Q: What does r2SCAN give for CaMg2In5 in I4/mmm?
A: The colour parameter L* is 92, the a* (CIELAB colour) is 1, the b* value is 0.00 and the CIELAB chroma C* is 1.

Q: What does r2SCAN give for Ti2Au6Al in P4_2/mnm?
A: The colour parameter L* is 72, the a* (CIELAB colour) is 3, the b* value is -3 and the CIELAB chroma C* is 4.

Q: What does r2SCAN give for ScMg2Ni in Cmcm?
A: The colour parameter L* is 82, the a* (CIELAB colour) is -4, the b* value is 2 and the CIELAB chroma C* is 5.

Q: What does r²SCAN+rVV10 give for La5Se6 in C2/m?
A: The colour parameter L* is 46, the a* (CIELAB colour) is -6, the b* value is 3 and the CIELAB chroma C* is 7.

Q: What does r2SCAN give for HfAu2Zn8 in Immm?
A: The colour parameter L* is 83, the a* (CIELAB colour) is -1, the b* value is 0.00 and the CIELAB chroma C* is 1.

Q: What does r2SCAN give for ScAg4In in F-43m?
A: The colour parameter L* is 86, the a* (CIELAB colour) is 0.00, the b* value is 1 and the CIELAB chroma C* is 1.

Task: estimate the r2SCAN result for ScNbC in Pmmn.
Answer: colour parameter L* 72, a* (CIELAB colour) 3, b* value 7 and CIELAB chroma C* 8

Task: estimate the r2SCAN result for SrCa5Zn4 in P4/mmm.
Answer: colour parameter L* 81, a* (CIELAB colour) 1, b* value 5 and CIELAB chroma C* 5

Task: estimate the r2SCAN result for YZr2Ir2In3 in Amm2.
Answer: colour parameter L* 79, a* (CIELAB colour) -1, b* value 3 and CIELAB chroma C* 3

Task: estimate the r²SCAN+rVV10 result for BaSnP in P4/nmm.
Answer: colour parameter L* 66, a* (CIELAB colour) 6, b* value 13 and CIELAB chroma C* 14

Q: What does r2SCAN give for Li4Pt in I4/m?
A: The colour parameter L* is 85, the a* (CIELAB colour) is 5, the b* value is 13 and the CIELAB chroma C* is 14.

Q: What does r2SCAN give for Sc4MgIn5 in P4/mmm?
A: The colour parameter L* is 79, the a* (CIELAB colour) is -1, the b* value is -3 and the CIELAB chroma C* is 3.